With PBEsol on r2SCAN geometries, we obtain for La diffusion via vacancies in NiAl [Pm-3m, cubic] (on the Ni sublattice, in a pair with one Ni vacancy) (remark: not checked against measurements; may not be converged with the cell's size; the host rearranges differently round the pair and the lone vacancy; in the lowest pair an atom of Al has filled the Ni vacancy and left its own site empty) a solute-vacancy binding energy (positive if they attract) of 1.10 eV.

With optB86b-vdW on r2SCAN geometries, we obtain for Cd diffusion via vacancies in HfN [Fm-3m, cubic] (on the N sublattice, in a pair with one N vacancy) (remark: not checked against measurements) a solute-vacancy binding energy (positive if they attract) of 0.28 eV.

Calculations on Ta diffusion via vacancies in Nb4N3 [I4/mmm, tetragonal] (on the Nb sublattice, in a pair with one Nb vacancy) with PBEsol on r2SCAN geometries (remark: not checked against measurements) yield a solute-vacancy binding energy (positive if they attract) of 0.08 eV.

Calculations on Y migration by the vacancy mechanism in V2AlC [P63/mmc] (on Al's site, paired with a vacancy of Al) with PBEsol on r2SCAN geometries (remark: not checked against measurements; the host rearranges differently round the pair and the lone vacancy; in the lowest pair an atom of V has filled the Al vacancy and left its own site empty) yield a solute-vacancy binding energy (positive if they attract) of 0.13 eV.

With r2SCAN meta-GGA, we obtain for Mn diffusion via vacancies in NbC [Fm-3m, cubic] (on the C sublattice, in a pair with one C vacancy) (remark: not checked against measurements) a solute-vacancy binding energy (positive if they attract) of 0.21 eV.

Calculations on In diffusion via vacancies in Ni3Si [Pm-3m, cubic] (from substitutional In on the Ni sublattice plus an Ni vacancy, the most stable pair having In on an Si site) with optB86b-vdW on r2SCAN geometries (remark: not checked against measurements; the host rearranges differently round the pair and the lone vacancy) yield a solute-vacancy binding energy (positive if they attract) of 0.56 eV.

Calculations on Na diffusion via vacancies in Ti2N [P4_2/mnm, tetragonal] (on the Ti sublattice, in a pair with one Ti vacancy) with RPBE on r2SCAN geometries (remark: not checked against measurements) yield a solute-vacancy binding energy (positive if they attract) of 0.34 eV.

Calculations on Os migration by the vacancy mechanism in TiC [Fm-3m] (on C's site, paired with a vacancy of C) with r2SCAN meta-GGA (remark: not checked against measurements) yield a solute-vacancy binding energy (positive if they attract) of 0.82 eV.

With RPBE on r2SCAN geometries, we obtain for Zn diffusion via vacancies in NbB2 [P6/mmm, hexagonal] (on the Nb sublattice, in a pair with one Nb vacancy) (remark: not checked against measurements) a solute-vacancy binding energy (positive if they attract) of 0.05 eV.

With optB86b-vdW on r2SCAN geometries, we obtain for Ta diffusion via vacancies in RuSi [Pm-3m, cubic] (on the Si sublattice, in a pair with one Si vacancy) (remark: not checked against measurements; may not be converged with the cell's size) a solute-vacancy binding energy (positive if they attract) of 0.37 eV.

Calculations on Pt diffusion via vacancies in Ta2AlC [P6_3/mmc, hexagonal] (on the Al sublattice, in a pair with one Al vacancy) with RPBE on r2SCAN geometries (remark: not checked against measurements) yield a solute-vacancy binding energy (positive if they attract) of -0.13 eV.

Calculations on Sb migration by the vacancy mechanism in Ti2CN [I41/amd] (an ordered alloy, on Ti's site, paired with a vacancy of Ti) with RPBE on r2SCAN geometries (remark: not checked against measurements) yield a solute-vacancy binding energy (positive if they attract) of 0.42 eV.

With optB86b-vdW on r2SCAN geometries, we obtain for K diffusion via vacancies in Mo3Si [Pm-3n, cubic] (on the Mo sublattice, in a pair with one Mo vacancy) (remark: not checked against measurements) a solute-vacancy binding energy (positive if they attract) of 2.15 eV.

Calculations on Pt diffusion via vacancies in Ni2Al3 [P-3m1, trigonal] (on the Al sublattice, in a pair with one Al vacancy) with optB86b-vdW on r2SCAN geometries (remark: not checked against measurements; the host rearranges differently round the pair and the lone vacancy; in the lowest pair an atom of Ni has filled the Al vacancy and left its own site empty) yield a solute-vacancy binding energy (positive if they attract) of 0.53 eV.

With RPBE on r2SCAN geometries, we obtain for Ir diffusion via vacancies in ZrC [Fm-3m, cubic] (on the C sublattice, in a pair with one C vacancy) (remark: not checked against measurements) a solute-vacancy binding energy (positive if they attract) of 0.38 eV.

Calculations on Cd migration by the vacancy mechanism in TaB2 [P6/mmm] (on Ta's site, paired with a vacancy of Ta) with PBEsol on r2SCAN geometries (remark: not checked against measurements; a structure wasn't relaxed in its final electronic state) yield a solute-vacancy binding energy (positive if they attract) of 0.04 eV.